{"compound": "AgAuSSe", "space_group": "R3m", "method": "r2SCAN", "ΔH_f [eV atom⁻¹]": 0.10}
{"compound": "CSi2O6", "space_group": "C2, #5", "method": "vdW-DF-C09", "ΔH_f [eV atom⁻¹]": -2.20}